DFT results

alpha′-InAg3 [Pm-3m], (111) face by r²SCAN (remark: on (111), nearest to Ag and In) → r2SCAN dissociative adsorption energy of H2 (adjacent fragments) 0.85 eV
HgCu2GeTe3S [Cm], (010) face by r²SCAN (remark: on (010), next to Cu, Hg and Te) → r2SCAN dissociative adsorption energy of H2 (adjacent fragments) 0.64 eV
Al2GeTe [I-42d], (110) face by r²SCAN (remark: on (110), next to Al and Ge) → r2SCAN dissociative adsorption energy of H2 (adjacent fragments) -0.92 eV
Ba3Cu2O6 [I4/mmm], (001) surface by r²SCAN (remark: on (001), next to O) → r2SCAN dissociative adsorption energy of H2 (adjacent fragments) -4.06 eV
ordered NiGe0.25Si0.75 [P21/m], (012) face by r²SCAN (remark: on (012), next to Ni and Si) → r2SCAN dissociative adsorption energy of H2 (adjacent fragments) 0.17 eV
Mg6SrSi2 [P4/mmm], (112) face by r²SCAN (remark: on (112), next to Mg, Si and Sr) → r2SCAN dissociative adsorption energy of H2 (adjacent fragments) -0.84 eV
Ca3ZnO [Imma], (101) surface by r²SCAN (remark: on the Ca3O2 side of (101), next to Ca and Zn) → r2SCAN dissociative adsorption energy of H2 (adjacent fragments) -1.37 eV
Fe2(CH4N2S)2(NO)4(S2O3) [P-1], (010) face by r²SCAN (remark: on (010), next to Fe and S) → r2SCAN dissociative adsorption energy of H2 (adjacent fragments) 1.04 eV
Zr3HfN [Pmn21], (010) face by r²SCAN (remark: on (010), next to Hf and Zr) → r2SCAN dissociative adsorption energy of H2 (adjacent fragments) -2.29 eV
Zn2ZrMg [P4/mmm], (100) face by r²SCAN (remark: on the ZrZn side of (100), next to Zn and Zr) → r2SCAN dissociative adsorption energy of H2 (adjacent fragments) -1.57 eV
IrCuO4 [Cmmm], (010) face by r²SCAN (remark: on (010), next to Cu and O) → r2SCAN dissociative adsorption energy of H2 (adjacent fragments) -0.69 eV
Ga2GeSe [I-42d], (110) face by r²SCAN (remark: on (110), next to Ga and Ge) → r2SCAN dissociative adsorption energy of H2 (adjacent fragments) -0.71 eV